Calculated properties

When a neutral Pt self-interstitial in Sr6RhPt intermetallic (P-31c) (32-atom simulation cell) is calculated with TM, the DOS within ~0.4 eV of EF is 0.608 states/eV per atom.

We ran r²SCAN+SOC on TaNi6Zn (P-6m2) and found that its DOS within ~0.4 eV of EF is 0.832 states/eV per atom.